Ti4TaGe3 (titanium tantalum germanide) (I4/mcm) by DFT-r2SCAN → electrons per atom (filled shells, Ge 4p) 3.2, band centre from the Fermi level (filled shells, Ge 4p) -3.29 eV
Ce-Th-Sn compound CeThSn6 (P4/mmm) by DFT-r2SCAN → electrons per atom (filled shells, Ce 5d) 2.4, band centre from the Fermi level (filled shells, Ce 5d) -3.03 eV, electrons per atom (filled shells, Ce 4f) 1.3, band centre from the Fermi level (filled shells, Ce 4f) -0.42 eV, electrons per atom (filled shells, Th 6d) 2.9, band centre from the Fermi level (filled shells, Th 6d) -3.20 eV
BaPt2Ga3 (Cmcm) by DFT-r2SCAN → electrons per atom (filled shells, Ba 5p) 5.9, band centre from the Fermi level (filled shells, Ba 5p) -13.80 eV, electrons per atom (filled shells, Pt 5d) 9.0, band centre from the Fermi level (filled shells, Pt 5d) -3.87 eV, electrons per atom (filled shells, Ga 4s) 1.2, band centre from the Fermi level (filled shells, Ga 4s) -7.01 eV
Co6NiAs4 (P-6m2) by DFT-r2SCAN → electrons per atom (filled shells, Co 3d) 8.0, band centre from the Fermi level (filled shells, Co 3d) -1.96 eV, electrons per atom (filled shells, Ni 3d) 8.9, band centre from the Fermi level (filled shells, Ni 3d) -1.58 eV, electrons per atom (filled shells, As 4s) 1.6, band centre from the Fermi level (filled shells, As 4s) -12.56 eV
Ba2NdRuO6 (barium neodymium ruthenium oxide) (C2/m) by DFT-r2SCAN → electrons per atom (filled shells, Ba 5p) 5.9, band centre from the valence band top (filled shells, Ba 5p) -11.51 eV, electrons per atom (filled shells, Nd 5d) 1.5, band centre from the valence band top (filled shells, Nd 5d) -3.08 eV, electrons per atom (filled shells, Ru 4d) 5.5, band centre from the valence band top (filled shells, Ru 4d) -4.10 eV
C6H12CaMnO12 (C2/c) by r²SCAN+U+rVV10 → electrons per atom (filled shells, O 2p) 4.9, band centre from the valence band top (filled shells, O 2p) -4.56 eV
FeAl2(PO4)3 (P1) by r²SCAN+U → electrons per atom (filled shells, Fe 3d) 5.7, band centre from the valence band top (filled shells, Fe 3d) -5.03 eV, electrons per atom (filled shells, Al 3p) 0.7, band centre from the valence band top (filled shells, Al 3p) -4.47 eV, electrons per atom (filled shells, P 3p) 1.0, band centre from the valence band top (filled shells, P 3p) -5.11 eV
Au4InSnSb2 (gold indium tin antimonide) (I4/mmm) by DFT-r2SCAN → electrons per atom (filled shells, Sb 5p) 3.4, band centre from the Fermi level (filled shells, Sb 5p) -3.44 eV